DFT results

- KMgSbBr₄Cl₂ (No. 5): DFT (r2SCAN) θD from elastic constants 143.7 K
- diindium selenide (No. 11): DFT-PBEsol θD from elastic constants 190.1 K
- CaPdNiAl₅ (No. 44): DFT-PBEsol θD from elastic constants 436.4 K
- BaSI (No. 12): DFT-PBEsol θD from elastic constants 149.7 K
- Zr₂Ni₃Ir (No. 166): PET-OMat-S (machine-learned potential) θD from elastic constants 368.1 K
- WRhPt (I4mm): DFT-PBEsol θD from elastic constants 377.0 K
- Lu₄CS₃ (No. 65): PET-OMAD-S (machine-learned potential) θD from elastic constants 296.8 K
- SnGePb5Si (P222): PET-OMAD-S (machine-learned potential) θD from elastic constants 133.8 K
- Ba₃Lu₂O₆ (No. 139): DFT-PBEsol θD from elastic constants 302.5 K
- Sr₂IrIn₂ (No. 12): MACE-MPA-0 (machine-learned potential) θD from elastic constants 161.9 K
- Ba₆Mg₂In (No. 69): DFT-PBEsol θD from elastic constants 140.4 K
- Ba2CaGa2P4 (C2/m): PET-OMat-S+D3(BJ) (machine-learned potential) θD from elastic constants 292.3 K
- Na₂ScSbS₄ (No. 10): SG4 θD from elastic constants 368.2 K
- AgGeSiP3 (P1): DFT-PBEsol θD from elastic constants 358.3 K
- CaLaAgTe3 (Cmcm): DFT-PBEsol θD from elastic constants 143.3 K
- RuSnSe (P21/c): DFT-PBEsol θD from elastic constants 270.1 K
- Hf2TiPt2NiAl3 (Amm2): DFT (r2SCAN) θD from elastic constants 359.6 K
- CoPdZrSi₂ (No. 22): PET-OMat-S (machine-learned potential) θD from elastic constants 436.9 K
- Hf5Zn (Cmmm): DFT-PBEsol θD from elastic constants 225.7 K
- LiBaBiI3Cl3 (P1): SevenNet-l3i5 (machine-learned potential) θD from elastic constants 120.4 K
- Ag7Au2Cu (Pm): EAM (force field) θD from elastic constants 220.8 K
- LaAuIn₃ (No. 42): DFT (r2SCAN) θD from elastic constants 212.1 K
- Mg₄La₂IrRh (No. 38): DFT-PBEsol θD from elastic constants 239.4 K
- AgSbO2 (P21/m): SevenNet-l3i5 (machine-learned potential) θD from elastic constants 166.6 K
- Pb5S3Te2 (R-3m): DFT-PBEsol θD from elastic constants 208.4 K
- Ca3LaGe2 (Pmc21): DFT-PBEsol θD from elastic constants 248.1 K
- Th₂NAsO (No. 10): DFT-PBEsol θD from elastic constants 338.8 K
- Ti3Cu4Si4 (Immm): PET-OMAD-S (machine-learned potential) θD from elastic constants 493.7 K
- Ca₂IrRhAl (No. 44): DFT (r2SCAN) θD from elastic constants 300.8 K
- lanthanum scandium oxide (No. 11): DFT-PBEsol θD from elastic constants 411.2 K
- CdHg₂Te₃ (No. 36): DFT (LDA) θD from elastic constants 136.8 K
- Zr₆C₃O₂ (No. 12): DFT-PBEsol θD from elastic constants 576.3 K